crystal	space group	case	theory	formation energy [eV/atom]
LaVxY1−xO3 (x = 0.875)	#14	configurationally random alloy	r2SCAN+U	-3.32
Sr3Al2Sn1.5Si0.5	Immm	random alloy	r2SCAN	-0.58